PBEsol ΔSCF on r2SCAN+rVV10 geometries run on hydroxylated m-HfO2(-111) slab with 2.3 singly coordinated and 2.3 bridge-bonded OH groups per nm² of surface, C atom (bonded to H, O and 2 C) of intact adsorbed iPrOH, at a coverage of 0.76/nm² (remark: its lab check passed, but had no case like this) finished: C 1s XPS peak position on a binding-energy scale zeroed at the adsorbate-free surface's vacuum level and calibrated with one measured line = 291.65 eV
DLPNO-CCSD(T)/CBS//B3LYP-D4 plus ωB97M-V/SMD solvation with no outer waters and a literature proton hydration energy run on addition of H2O to aqueous [Sb(OH)3] with loss of H⁺ to form [Sb(OH)4]⁻ (remark: the same calculation in ωB97M-V/SMD missed its lab check; the method's mean absolute error on like measurements is 4.4 log units) finished: acid dissociation exponent at 25 °C = 18.7
CCSD(T)//ωB97X-D3(BJ) run on ionizing collision of an electron with a free CHFI molecule producing CHI + F⁺ + 2e (remark: not checked against measurements; a ground state's spin is unsure; spin-contaminated) finished: thermochemical reaction threshold ΔE(0 K) = 22.08 eV
r2SCAN on HSE06 geometries run on monoclinic zirconia, H–H defect pair (H_{i}–H_{i}), charge -1, spin 1/2, about C1 symmetry, nucleus: Zr with 7 O at 2.04 to 2.31 Å, 4.01 Å from the atom with the most spin (remark: not checked against measurements; this charge is never the stable one) finished: e²qQ/h (⁹¹Zr) = -26.8 MHz
r2SCAN-D4//PBE0-D3(BJ) run on gas-phase reaction SiCl3OCH3 → SiCl3OCH2 + H (remark: not checked against measurements) finished: enthalpy of reaction at 298 K = 391.9 kJ/mol
DD-PBE0 on r2SCAN geometries run on added Cu atom in a-Si3N4, in charge state +1, mean value across supercells (remark: not checked against measurements; a learned potential made the glass; the guest binds to a flaw of the glass in some cells) finished: E_m (10 Å, from lowest-energy site) = 2.53 eV
harmonic transition-state theory on r2SCAN+rVV10//rev-vdW-DF2 run on TiCl4(ads) → TiCl3(ads) + Cl(ads) on C54-TiSi2(131) (Si/Ti termination, a < b < c) (remark: the same calculation in rev-vdW-DF2 missed its lab check on barriers; the saddle has no imaginary mode on a rigid slab; it probably has a faster way to split) finished: log10(k_1/s⁻¹), forward step, T = 200 °C = 10.7, log10(k_1/s⁻¹), forward step, T = 300 °C = 11.1, log10(k_1/s⁻¹), forward step, T = 400 °C = 11.3, log₁₀(k_−1/s⁻¹), reverse step, per site with θ = 1 for each reacting adsorbate, T = 300 °C = 0.9, log10 of the reaction probability per gas-surface collision at 300 °C = 0.0
rev-vdW-DF2 run on the reaction W(CO)5* → W(CO)4* + CO* on Si-terminated tetragonal WSi2(112) (remark: this method puts whole depositions too far uphill) finished: reaction energy with each species adsorbed separately = -0.48 eV
rev-vdW-DF2//r2SCAN+rVV10 run on rearranged form of amorphous Al2O3 with OH, after adsorbing 5.4 HCl per nm², removal of one surface atom as H2O(g), 1.11 nm² cell (remark: not checked against measurements; a rebuilt layer, which a real surface needn't reach; an upper bound; one patch of a glass that a learned potential made) finished: lowest-energy removal cost among the sites examined, any ligands taken off the surface = 0.94 eV
CCSD(T)//PBE0-D3(BJ) run on the gas-phase reaction POCl3 + NH3 → POCl2(NH2) + HCl (remark: not checked against measurements) finished: enthalpy of reaction at 298 K = -26.7 kJ/mol
RPBE on rescaled rev-vdW-DF2 geometries run on Al/Ir-terminated IrAl(110) with one Ir atom 4.4 Å below the surface replaced by Ta (remark: the same calculation in rev-vdW-DF2 missed its lab check on pure metals) finished: E_sub (Ta replacing Ir, solid Ta and Ir as references) = 2.82 eV
LAK on r2SCAN geometries run on amorphous oxide with a metal composition of In:Ga:Zn = 10:1:1, In atom (bonded to 6 O; 3.87 Å from the defect) at interstitial H (charge -1; as a hydroxyl; nearest metals Ga at 2.4 Å, In at 2.4 Å, Zn at 2.6 Å, In at 2.8 Å and In at 3.1 Å) (remark: such values missed their lab check, which had only other elements; a learned potential made the glass; metals trap two of the electrons, and in HSE06 such forms are almost never as stable as charge +1; includes a lasting rearrangement of the glass) finished: ¹¹⁵In C_Q = -154 MHz
r2SCAN run on amorphous oxide with a metal composition of In:Ga:Zn = 2:1:1, O atom (bonded to 1 In, 1 Ga and 1 Zn; 2.82 Å from the defect) at interstitial H (charge +1; as a hydroxyl; nearest metals In at 2.6 Å, In at 2.8 Å, In at 2.8 Å, In at 3.0 Å and Ga at 3.1 Å) (remark: such values missed their lab check; a learned potential made the glass) finished: ¹⁷O QCC (C_Q) = 4.45 MHz, asymmetry η_Q of the quadrupole coupling tensor = 0.13
RPBE run on Ni3Mg2P [R-3m] (remark: not checked against measurements) finished: areal ballistic conductance for transport normal to the (0001) plane = 0.970 ×10¹⁵ S/m², areal ballistic conductance for transport normal to the (10-10) plane = 0.539 ×10¹⁵ S/m², areal ballistic conductance for transport normal to the (11-20) plane = 0.532 ×10¹⁵ S/m², areal ballistic conductance for transport normal to the (10-11) plane = 0.586 ×10¹⁵ S/m², ballistic conductance per area, mean over all planes = 0.705 ×10¹⁵ S/m²
r2SCAN+rVV10 run on hydroxylated α-cristobalite SiO2(101) (single silanols, 4.9 OH/nm²), reaction O-Zr(C5H5)(NMe2)2* + NH2 → O-Zr(C5H5)(NMe2)(NMeCH2)* + NH3 (hydrogen abstraction by a radical; following O-H* + ZrCp(NMe2)3 → O-Zr(C5H5)(NMe2)2* + HNMe2; the grafted Zr is bonded to one O of the surface), lateral cell size 1.63 nm² finished: highest occupied level of the slab relative to the vacuum level before the reaction = -5.35 eV, E_LUMO of the slab vs. vacuum (before the step) = -1.30 eV, change in the supercell dipole moment along the outward surface normal from the pre-reaction surface to the TS = -0.15 e Å, Hirshfeld charge on the reacting C atom in the transition state = -0.07 e
ωB97M-V without VV10//ωB97X-D3(BJ) run on gaseous SiCl3(acac), name: (acetylacetonato)trichlorosilane (remark: not checked against measurements) finished: mean static electronic polarisability = 19.9 Å^3
ωB97M-V/SMD//B3LYP-D4 with 12 explicit outer waters and a learned potential's vibrations run on aqueous conversion of [Bi(SO4)(H2O)6]⁺ (capped trigonal prismatic, singlet, ligand bound by 1 sulfuryl O) to [Bi(SO4)(H2O)7]⁺ (dodecahedral, singlet, ligand bound by 1 sulfuryl O), balanced by liquid water; ligand, in any protonation state: sulfate (remark: not checked against measurements; unsure by about 10 kJ/mol) finished: ΔG° at 25 °C = 1.0 kJ/mol
ωB97M-V/SMD//B3LYP-D4 run on first intermediate in the aqueous cleavage of the Si-O bond of Si(CH3)(OH)2-OSiH3 (a cluster model of a low-k organosilicate) by HF, 3 further explicit waters, etchant at 1 mol/L, associative path; at this point: adduct finished: Si–O(leaving group) Wiberg bond index = 0.48, net atomic charge of the silicon centre from intrinsic atomic orbitals = 1.81 e, IAO atomic charge on the departing O atom = -0.99 e, WBI(Si–F, new bond) = 0.46
PBEsol run on layered hexagonal phase of ZnO with a magnesium cation fraction of 50%, constrained to stay flat, pinned to the wurtzite polymorph's (0001) surface mesh, biaxial in-plane strain of 0%, cation disorder from a single Zn24Mg24O48 SQS (remark: not checked against measurements) finished: lattice parameter a = 3.255 Å, c-axis lattice parameter = 4.634 Å
ωB97M-V/C-PCM//B3LYP-D4 with no outer waters run on substitution step from [Hf(OH)4(H2O)2] + CH4N2O to [Hf(CH4N2O)(OH)4(H2O)] + H2O in water, ligand, in any protonation state: urea (remark: not checked against measurements, and ωB97M-V/SMD's mean absolute error on binding constants is 8.1 log units) finished: decimal logarithm of the equilibrium constant K at 25 °C = 3.4
HSE06 run on gallium nitride, interstitial Mn (Mn_{i}) diffusion, path: the lowest for long-range travel within one plane, charge +2 (remark: a rival form or path lies close; not checked against measurements) finished: activation volume for migration (positive when the barrier increases with pressure) = 4.7 Å^3
r2SCAN+rVV10 run on interstitial H near the interface of h-BN on monolayer MoS2, 0.5 Å into the h-BN from interface 1, bonded to 1 N at charge +1, bonded to 1 S at charge -1 (remark: one site in one model; one charge is only metastable; includes a wider rearrangement of the stack; not converged with the cell's size; the same calculation in HSE06 missed its lab check) finished: CTL (+1/-1) referenced to the VBM of single-layer MoS2 = 1.78 eV
r2SCAN+rVV10 run on clean p(2×2) Ge(100) with tilted (buckled) surface dimers and adsorbed SiH3(NiPr2), adsorbed as the whole molecule, 0.78 per square nanometre finished: Q_Bader(adsorbate), net = 0.09 e, adsorbate-induced shift of the vacuum level = -0.84 eV
rev-vdW-DF2 run on reaction Mo(N(CH3)2)2* → Mo(CH3NCH2)(N(CH3)2)* + H* on Si-terminated tetragonal MoSi2(112) (remark: the barrier may be too low, as DFT didn't follow the whole path) finished: C-H separation at the saddle point for the dissociating bond = 1.64 Å, absolute value of the transition-state imaginary frequency, frozen slab = 838 1/cm, Q_ads^TS (Bader, net) = -1.00 e, change in forward activation energy on including zero-point energy = -0.14 eV
r2SCAN run on low-density a-InGaZnO4 (ρ = 4.75 g/cm³), O atom (bonded to 1 In and 2 Zn; 3.10 Å from the defect) at interstitial H (charge +1; as a hydroxyl; nearest metals In at 2.6 Å, In at 2.7 Å, Zn at 3.0 Å, Zn at 3.6 Å and Zn at 3.8 Å) (remark: such values missed their lab check; a learned potential made the glass) finished: ¹⁷O QCC (C_Q) = 4.68 MHz, asymmetry η_Q of the quadrupole coupling tensor = 0.50
scalar-relativistic CCSD(T) run on isolated neutral Zr–Pb diatomic system, lowest state found, impact parameter b = 0, vs. E_cm (remark: not checked against measurements; lacks spin-orbit coupling, which matters here; less sure, as one determinant describes the pair poorly) finished: closest-approach distance at 10 eV = 1.829 Å
r2SCAN run on amorphous In-Ga-Zn oxide (In:Ga:Zn = 4:2:3), In atom (bonded to 6 O at 2.11 to 2.34 Å), defect-free, quenched sample 3 (remark: such values missed their lab check, which had only other elements; a learned potential made the glass) finished: ¹¹⁵In C_Q = -226 MHz, asymmetry η_Q of the quadrupole coupling tensor = 0.66
r2SCAN-D4//ωB97X-D3(BJ) run on ionizing collision of an electron with a free OsCl4 molecule producing OsCl3 + Cl⁺ + 2e (remark: not checked against measurements; a ground state's spin is unsure) finished: thermochemical reaction threshold ΔE(0 K) = 16.05 eV
RPBE run on a 6-atom W cluster on Ru(0001), lowest form found, unreacted with the surface (remark: the same calculation in r2SCAN+rVV10 missed its lab check; a larger cell may hold a lower, longer shape) finished: energy gain per atom on clustering of isolated adatoms (positive if clustering is favorable) = 0.16 eV, ΔE for detaching one adatom to infinite separation on the surface = 0.57 eV, formation energy per atom with respect to bulk metal = 1.19 eV, binding energy per atom relative to free atoms (positive = bound) = 6.47 eV, dissociation energy into adsorbed 4-atom and 2-atom clusters = 1.24 eV, dissociation energy into adsorbed 3-atom and 3-atom clusters = 1.09 eV
LC-ωPBE-D3(BJ)/SMD//B3LYP-D4 run on the aqueous cleavage of the Hf-O bond of HfF3-OSi(OH)3 (a cluster model of a silicate of Hf) by acid hydrolysis with H3O⁺, 3 further explicit waters, etchant at 1 mol/L, hydrolysis (remark: this method missed its lab check; the change with temperature is unreliable; the metal has fewer neighbors than in many solids, so may react far more easily than its film; the metal may hold too few waters; ωB97M-V's barriers on metals are below measured ones; forms with a further bridge, which can be much lower, were left out) finished: log10 of the per-bond transition state theory rate in s⁻¹ at 80 °C in 1 M etchant = 8.1, log10 of the per-bond transition state theory rate in s⁻¹ at 160 °C in 1 M etchant = 8.9
PBE0-D3(BJ)//ωB97X-D3(BJ) run on the gas-phase dissociation HfCl4(py) → HfCl4 + pyridine, py: pyridine (remark: not checked against measurements) finished: bond dissociation energy D_0 = 0.99 eV
r2SCAN run on m-ZrO2(010) with TiN(001) top and bottom electrodes and 5.5 additional O atoms per nm², O atom (bonded to 1 Ti at 1.85 Å and 2 Zr at 2.11 to 2.29 Å; 1.1 Å from the defect's centre; 2.0 Å into the monoclinic ZrO2(010) from the electrode's outer plane) at an O vacancy (2.0 Å into the monoclinic ZrO2(010) from the electrode's outer plane) in a stack (remark: one small model of the interface; includes a wider rearrangement of the stack; atoms move off their sites; the defect has rebonded away from its first site) finished: ground-state QTAIM charge of O = -1.23 e, electron gain Δn at the core-hole site (bands within ~1 eV of E_F) = 0.00